{"compound": "kotoite-type Mg₃B₂O₆", "system": "biaxially strained by +1.5% in the (010) plane", "method": "PET-MAD-S 1.6 (machine-learned potential)", "strain energy [meV per atom]": 4.075, "average in-plane stress (tensile positive) [GPa]": 4.600}
{"compound": "tetragonal Y₂GeMoS₈", "space_group": "No. 119", "method": "DFT-PBEsol", "electron band mass [m0]": 0.51}